Calculated properties

| Compound | Symmetry | Case | Method | Density of states within about 0.4 eV of the Fermi level [states/eV per atom] |
|---|---|---|---|---|
| YOs₂Si₂ | I4/mmm, #139 | neutral vacancy on the Si sublattice, cell size N_atoms = 25 | PBEsol | 0.621 |
| In₇As₃Sb₄ | C2/m, #12 | Sn incorporated on the In sublattice (next to 1 As and 5 Sb), 1/21 substitution | HSE06 | 0.413 |